First-principles data

rev-vdW-DF2 predicts that the titanium tungsten carbide Ti$_{4}$WC$_{5}$ (space group R$\bar{3}$m) (+2% uniaxial deformation along [0001], cell otherwise fixed) has a computed energy band gap of 0.00 eV.

MACE-MPA-0 (machine-learned potential) predicts that ordered Cd$_{0.2}$Zn$_{0.8}$O (space group R3m) has a volume per atom of 13.2 Å^3/atom.

PET-OMat-S (machine-learned potential) predicts that BaFe2TiO6 (space group R3) has a K$_{0}$ of 135 GPa.

PET-OMat-S (machine-learned potential) gives the lanthanum iron aluminum oxide LaFeAl$_{2}$O$_{6}$ (space group I$\bar{4}$2m) (remark: not the ground state; without LO-TO splitting) an ω$_{max}$(Γ) of 745 cm⁻¹.

DFT (PBEsol) predicts that KSrNbSbO6 (space group F-43m) has a density of states within about 0.2 eV of the Fermi energy of 0.163 states/eV per atom.

DFT (PBE) gives the potassium indium selenide KInSe$_{2}$ (space group I$\bar{4}$2d) (+2% (001) biaxial strain, out-of-plane dimension fixed) an average distance from each atom to its closest neighbor of 2.830 Å, a shortest center-to-vertex distance in the K coordination polyhedron of 3.393 Å and a longest center-to-vertex distance in the K coordination polyhedron of 3.393 Å.

DFT (PBEsol) gives FeTaO2Se2 (space group P2/m) (+1.5% uniaxial strain along [001]) an a of 5.596 Å, a b lattice parameter of 3.061 Å, a c of 5.716 Å, a density of 7.511 g/cc, an average distance from each atom to its closest neighbor of 2.169 Å and a shortest center-to-vertex distance in the Fe coordination polyhedron of 2.146 Å.

SevenNet-0 (machine-learned potential) predicts that the molybdenum chromium nitride Mo$_{3}$CrN$_{4}$ (space group P$\bar{6}$m2) (-0.8% (0001) biaxial strain) has a volume per atom of 9.9 Å^3/atom.

SevenNet-0 (machine-learned potential) gives rock-salt CdS (remark: doubtful: it includes the strain energy of another functional's geometry) a ΔH$_{f}$ of -0.50 eV per atom. Experimentally, CdS (wurtzite, P63mc) has a formation enthalpy of -144.3 kJ/mol, or -0.7478 eV/atom (298 K).

DFT (PBE) predicts that the yttrium cobalt silicide Y$_{3}$CoSi$_{3}$ (space group C2/m) has an a of 10.50 Å, a b lattice parameter of 4.170 Å, a c of 13.48 Å and a conventional-cell β of 111.1 deg.

LAK gives Sr$_{2}$OBr$_{2}$ (space group Cmmm) an effective mass of electrons of 0.50 m0.

DFT (PBE) gives a freestanding sheet of cadmium fluoride CdF$_{2}$ an effective mass of electrons of 0.56 m0.